Simulation summary

formula	space group	case	functional	elastic tensor component C33 [GPa]	elastic tensor component C44 [GPa]	Voigt-Reuss-Hill Poisson ratio ν_VRH	polycrystalline P-wave velocity [km s⁻¹]	speed of sound (shear waves, polycrystal) [km s⁻¹]	θD^el [K]
tetragonal Pb2ZrO2Se2	#139	-	HSE	102.2	29.79	0.257	4.306	2.462	298.0
CsHgSbCl6	P312	-	GGA-PBEsol	12.92	5.18	0.389	2.265	0.966	99.40
tetragonal LaPdPtGe2	#119	cell parameters taken from CaPdPtGe2	GGA-PBEsol	211.7	57.64	0.370	4.277	1.944	246.9
HfTiPd2Ge4	P4mm	on the lattice of HfTiNi2Ge4	HSE	285.6	91.98	0.304	5.427	2.881	387.6
tetragonal HfAgSi2	#129	-	GGA-PBEsol	185.5	83.93	0.262	5.218	2.962	387.2
trigonal YZrTaO6	#163	-	r²SCAN	170.1	81.38	0.293	6.434	3.484	489.0
tetragonal CaPtN	#131	-	r²SCAN	123.7	32.37	0.315	4.721	2.452	318.6
TaIr3Al2	P4/mmm	at 5 GPa	HSE	498.4	171.3	0.268	5.644	3.177	438.4
tetragonal Nb8Cd	#139	-	GGA-PBEsol	254.9	51.07	0.391	5.040	2.132	275.0
hexagonal Y2GeC	#194	-	r²SCAN	189.6	58.56	0.226	5.674	3.376	403.9
NiAg7	I4/mmm	-	r²SCAN	136.2	50.13	0.366	3.904	1.796	237.2
trigonal Pt2Ni3Pb4	#156	-	GGA-PBEsol	218.4	41.87	0.345	3.535	1.721	217.0